Computed values

Crystal & System & Theory & Remark & Result \\
\hline
substitutional Cl on the Cu sublattice at the Σ5 (310)/[001] STGB in θ-CuAl$_{2}$ & one solute atom per 0.91 nm² & r2SCAN meta-GGA & not checked against measurements; the solute relaxes over 1 Å off that site & segregation energy from a substitutional site in bulk CuAl2 (negative if bound) (most stable site) -0.62 eV \\
Hf-doped BaTiO$_{3}$ perovskite (3 Hf replacing Ti per 8 f.u.) & one quasi-random cell, stress-free, space group Cm, pseudocubic axes a ≤ b ≤ c, single domain at 0 K and fixed strain & DFT-LDA & the same calculation in r2SCAN+rVV10 missed its lab check; the cell is polar, so this may be a frozen ferroelectric's response & permittivity between fields of ±1 MV/cm (along a) 53.6; polarization induced by 1 MV/cm (along a, in the stiffer sense) 4.39 μC/cm²; energy density stored at 1 MV/cm (along a, in the stiffer sense) 2.15 J/cm³; polarization induced by 1 MV/cm (along a, in the softer sense) 4.92 μC/cm²; energy density stored at 1 MV/cm (along a, in the softer sense) 2.53 J/cm³ \\
AlCl3 adsorbed on hydroxylated hexagonal La2O3(0001), with 10.0 OH per nm² & coverage 0.83 per nm², intact & r²SCAN+rVV10 & partly dissociated, with a bond stretched by over 18%; one of several forms of this termination; the surface is metastable, as it has a lower form; a bond of the surface opens & net Bader charge on the adsorbate 0.08 e; vacuum level shift on adsorption 2.20 eV \\
Ir(acac)(CO)2 adsorbed on Ir(111) precovered with 5.6 CO per nm² & 1.61 nm² cell, acac: acetylacetonate & r²SCAN+rVV10//rev-vdW-DF2 & the same calculation in rev-vdW-DF2 missed its lab check on clean surfaces & adsorption energy (negative if bound) -2.68 eV; change in adsorption energy from the clean surface (positive if weaker) 0.89 eV \\